First-principles data

When ZrAt2 (P63/mmc) (temperature: 300) is calculated with r2SCAN+D4, the c-axis lattice thermal conductivity at 300 K from the Boltzmann transport equation with r2SCAN is 0.77 W/mK. We ran r2SCAN meta-GGA on spinel MgGa₂O₄ (temperature: 300) and found that its c-axis lattice thermal conductivity at 300 K from the Boltzmann transport equation with r2SCAN is 22.45 W/mK. As measured, it has a thermal conductivity of 16.26 W/(m K) (spinel, single crystal, 298 K). We ran r2SCAN meta-GGA on CsNb₃O₈ (Cmcm) (temperature: 300) and found that its c-axis lattice thermal conductivity at 300 K from the Boltzmann transport equation with r2SCAN is 1.96 W/mK. When Zr₂Nb₂MoN₆ (Cmcm) (temperature: 300) is calculated with r2SCAN meta-GGA, the c-axis lattice thermal conductivity at 300 K from the Boltzmann transport equation with r2SCAN is 25.15 W/mK.